Simulation summary

SiO2 layer on the 4H-SiC(1-100) surface, O vacancy (charge +2; 0.3 Å into the amorphous SiO2 from the interface; nearest its centre are Si at 2.0 Å, Si at 2.7 Å and O at 2.7 Å) in a stack; PBEsol on HSE06 geometries (remark: atoms' shifts narrowly missed their lab check; one small model of the interface); defect-induced Si 2p core-level binding-energy shift without final-state effects, for an individual atom 2.0 Å from the defect centre: 1.54 eV; defect-induced Si 2p core-level binding-energy shift without final-state effects, for an individual atom 2.7 Å from the defect centre: 1.96 eV; defect-induced O 1s core-level binding-energy shift without final-state effects, for an individual atom 2.7 Å from the defect centre: 1.58 eV; defect-induced C 1s core-level binding-energy shift without final-state effects, for an individual atom 2.7 Å from the defect centre: 1.56 eV; mean defect-induced chemical shift of the carbon 1s binding energy (initial state, 2 atoms at 2.9 Å from the defect centre): 1.54 eV; defect-induced O 1s core-level binding-energy shift without final-state effects, for an individual atom 3.0 Å from the defect centre: 1.34 eV
SiO2 on Si3N4, N vacancy (charge -3; 6.2 Å into the amorphous Si3N4 from the interface; nearest its centre are Si at 1.4 Å, Si at 1.7 Å and Si at 1.8 Å) in a stack; PBEsol on HSE06 geometries (remark: atoms' shifts narrowly missed their lab check; one small model of the interface; not converged with the cell's size); defect-induced Si 2p core-level binding-energy shift without final-state effects, for an individual atom 1.4 Å from the defect centre: -1.37 eV; defect-induced Si 2p core-level binding-energy shift without final-state effects, for an individual atom 1.7 Å from the defect centre: -1.87 eV; defect-induced Si 2p core-level binding-energy shift without final-state effects, for an individual atom 1.8 Å from the defect centre: -2.29 eV; defect-induced N 1s core-level binding-energy shift without final-state effects, for an individual atom 2.1 Å from the defect centre: -0.91 eV; defect-induced N 1s core-level binding-energy shift without final-state effects, for an individual atom 2.5 Å from the defect centre: -1.48 eV; defect-induced N 1s core-level binding-energy shift without final-state effects, for an individual atom 2.8 Å from the defect centre: -1.26 eV
film of SiO2 on (001) Si0.75Ge0.25 fully strained to Si, Ge vacancy (charge -1; spin moment 1 μB; 7.7 Å into the Si0.75Ge0.25 from the interface; nearest its centre are Si at 1.6 Å, Ge at 2.0 Å and Si at 2.0 Å) in a stack; PBEsol on HSE06 geometries (remark: atoms' shifts narrowly missed their lab check; one small model of the interface; the alloy is an ordered stand-in); defect-induced Si 2p core-level binding-energy shift without final-state effects, for an individual atom 4.4 Å from the defect centre: -0.28 eV
N-incorporated SiO2 on Si(001), Si dangling bond (backed by three Si, a model of the Pb1 centre) with added F (charge 0; at the interface; nearest its centre are F at 0.8 Å, Si at 0.8 Å and Si at 2.7 Å) in a stack; PBEsol on HSE06 geometries (remark: atoms' shifts narrowly missed their lab check; one small model of the interface); defect-induced Si 2p core-level binding-energy shift without final-state effects, for an individual atom 0.8 Å from the defect centre: 0.82 eV; mean defect-induced chemical shift of the silicon 2p binding energy (initial state, 2 atoms at 2.7 Å from the defect centre): -0.04 eV; defect-induced Si 2p core-level binding-energy shift without final-state effects, for an individual atom 2.8 Å from the defect centre: 0.00 eV; defect-induced O 1s core-level binding-energy shift without final-state effects, for an individual atom 3.1 Å from the defect centre: 0.02 eV; defect-induced O 1s core-level binding-energy shift without final-state effects, for an individual atom 3.2 Å from the defect centre: -0.07 eV; defect-induced O 1s core-level binding-energy shift without final-state effects, for an individual atom 3.6 Å from the defect centre: -0.08 eV